Simulation summary

compound	symmetry	case	method	remark	result
gas-phase DEA pathway from Nb(NH2)3 to the fragment anion NH2⁻ and its neutral counterpart Nb(NH2)2	-	-	B2GP-PLYP-D3(BJ)//ωB97X-D3(BJ)	not checked against measurements	thermochemical reaction threshold ΔE(0 K) 3.28 eV
InGaZnO4 with an amorphous structure	-	O atom (bonded to 1 In and 3 Zn; 3.39 Å from the defect) at an O vacancy holding one H (charge +1; as H on metal; the missing O was bonded to 2 In, 1 Ga and 1 Zn; nearest metals In at 2.0 Å, Zn at 2.1 Å, Ga at 2.2 Å, In at 2.8 Å and Zn at 3.2 Å)	LAK on r2SCAN geometries	such values missed their lab check; a learned potential made the glass	¹⁷O C_Q 3.43 MHz
vapor-phase H2O addition to WO2Cl2 producing WO(OH)2Cl2	-	-	transition-state theory with Eckart tunneling on r2SCAN-D4//ωB97X-D3(BJ)	not checked against measurements; may be far slower at low pressure	log₁₀ of the second-order rate constant (cm³ molecule⁻¹ s⁻¹) in the infinite-pressure limit at 100 °C -18.1; log₁₀ of the second-order rate constant (cm³ molecule⁻¹ s⁻¹) in the infinite-pressure limit at 200 °C -17.2; log₁₀ of the second-order rate constant (cm³ molecule⁻¹ s⁻¹) in the infinite-pressure limit at 300 °C -16.6; log₁₀ of the second-order rate constant (cm³ molecule⁻¹ s⁻¹) in the infinite-pressure limit at 400 °C -16.2
an SnS-type monolayer of SnSe	-	at -2% strain along the armchair axis with the other axis held, relaxed from a polar start	r2SCAN+rVV10	not checked against measurements	valence band maximum relative to the vacuum above (at 0.78 of the way from Γ to X) -4.549 eV; E_CBM at wave vector 0.80 × ΓY w.r.t. the vacuum above the top surface -3.221 eV
free-standing α-Al2O3 in the corundum structure (R-3c, (10-10) slab, thickness = 12 cation layers)	-	hkl in the 4.8 × 4.8 × 13.0 Å cell setting, 2 NH3/62 Å² adsorbed on each face	LDA on r2SCAN+rVV10 geometries	not checked against measurements; sensitive to the arrangement of H	absolute value of the vacuum-level discontinuity across the film 0.00 eV
GaAs (F-43m) with Be on 1.56% of the Ga sites (3.4×10²⁰ cm⁻³)	-	periodic array of neutral dopants, at the undoped r2SCAN lattice, no spin-orbit coupling	TASK on r2SCAN geometries	not checked against measurements	valence-band shift ΔEv relative to the undoped crystal, aligned at the host cores 0.032 eV; Bloch spectral weight of the VB edge 99 %; Be character of the VBM 0.3 %; shift of the conduction band minimum on doping, referenced to the host atomic cores 0.040 eV; spectral weight retained by the conduction band edge 99 %; Be-projected weight of the conduction-band edge 0.2 %
ligand-exchange pathway from B(CH3)3 + SiH2Cl2 to BCl(CH3)2 + SiH2ClCH3 in the gas phase	-	-	ωB97M-V//ωB97X-D3(BJ)	not checked against measurements	ΔHr(T = 298 K) -9.9 kJ mol⁻¹; reaction Gibbs energy ΔrG at 100 °C and 1 bar -15.0 kJ mol⁻¹; reaction Gibbs energy ΔrG at 200 °C and 1 bar -16.7 kJ mol⁻¹; reaction Gibbs energy ΔrG at 300 °C and 1 bar -18.6 kJ mol⁻¹; reaction Gibbs energy ΔrG at 400 °C and 1 bar -20.6 kJ mol⁻¹
amorphous indium gallium zinc oxide with an atomic ratio of In:Ga:Zn = 1:3:2	-	O atom (bonded to 2 In and 1 Ga; 2.78 Å from the defect) at interstitial H (charge +1; as a hydroxyl; nearest metals Ga at 2.4 Å, Ga at 2.5 Å, Ga at 2.5 Å, Ga at 2.7 Å and In at 3.2 Å)	HSE06 on r2SCAN geometries	such values missed their lab check; a learned potential made the glass	¹⁷O C_Q 4.17 MHz
In-Zn-O in the amorphous phase (In:Zn at. ratio 1:1)	-	In atom (with a share of the trapped electrons; neighbours O at 2.11, 2.16, 2.16, 2.25 and 2.27 Å; nearest metal In at 2.82 Å; 3.74 Å from the defect) at an O vacancy holding one H (charge -1; as H on metal; the missing O was bonded to 1 In and 3 Zn; nearest metals Zn at 1.8 Å, Zn at 2.1 Å, In at 2.2 Å, Zn at 2.4 Å and Zn at 3.3 Å)	r2SCAN ΔSCF	not checked against measurements; a learned potential made the glass; it may ionize in a larger cell; metals trap two of the electrons, and in HSE06 such forms are almost never as stable as charge +1; without the cell's charged background, about 0.2 eV higher per unit of positive charge	In 3d chemical shift in binding energy, referenced to the average of all In sites in the defect-free film -0.52 eV
reaction Ta((CH3)3CN)(N(CH3)2)3* → Ta((CH3)3CN)(CH3NCH2)(N(CH3)2)2* + H* on Si-terminated TaSi2(10-12)	-	-	rev-vdW-DF2	this method puts whole depositions too far uphill	reaction energy at infinite separation of the adsorbed species -0.18 eV
adsorbate-free Ru (0001) facet	-	C atom (in C2H3O; bonded to O and C, and to Ru of the surface) of reacted MeCHO (split into C2H3O (on Ru) and H (on Ru)), surface concentration Γ = 0.99 nm⁻²	RPBE ΔSCF on r2SCAN+rVV10 geometries	other products may be lower	EB(C 1s) (EF = 0, calibrated to one experimental line) 285.14 eV
3C-SiC	-	substitutional Be impurity at the C site, neutral defect with 2 unpaired electrons	r²SCAN	-	minimum beryllium–silicon separation r_min 2.02 Å; spring constant for stretching between beryllium and the closest silicon atom 9.4 eV/Å²; Be–Si distance (2nd to 3rd nearest Si atoms) 2.04 Å; bond-stretching force constant between beryllium and each of its 2nd to 3rd closest silicon atoms 8.6 eV/Å²; d(Be–Si) for the 4th nearest Si atom 2.06 Å; bond-stretching force constant k between Be and its 4th closest Si atom 8.6 eV/Å²
ZrO2 + 6.25 at.% Ce (cation basis), orthorhombic Pbca, antipolar	-	epitaxially strained to the (111) plane of the polar phase at -3% biaxial strain, in its own lowest-energy orientation, single Zr30Ce2O64 SQS	r2SCAN+rVV10	-	Bader charge of Ce (average) 2.40 e; Bader charge of Zr (average) 2.68 e; Bader charge of O (average) -1.33 e
AlCl2I on the γ-TiAl(110) surface terminated by Al	-	-	rev-vdW-DF2	some starts fell apart, so it may be short-lived	nearest-neighbour Al_ads–Ti_surf distance 2.68 Å; shortest Al(adsorbate)–Al(surface) bond length 2.77 Å; nearest-neighbour Cl_ads–Al_surf distance 2.38 Å; nearest-neighbour I_ads–Al_surf distance 2.98 Å; longest aluminum-chlorine bond length in the adsorbate 2.38 Å; d(Al–I) in the adsorbate 2.67 Å
Mo(110) (clean surface)	-	ordered monolayer of the carboxylic acid C12H24O3 (R-COOH → RCOO* + ½ H2, R = 11-hydroxyundecyl)	optB88-vdW on rev-vdW-DF2 geometries	not checked against measurements; a small difference, which magnifies errors; at one density or more, a carboxylate has bent over, and binds through its carbon too	ΔE_rxn per additional molecule for a coverage change from 3.58 to 4.09 nm⁻² (exothermic if negative) -3.2 eV; ΔE_rxn per additional molecule for a coverage change from 4.09 to 4.77 nm⁻² (exothermic if negative) -3.1 eV
C	Fd-3m	H at a substitutional site	G₀W₀@r2SCAN + r2SCAN relaxation energies	the host's gap may be too narrow; not converged with the cell's size; not checked against measurements	(1+/0) defect level above the top of the valence band 1.22 eV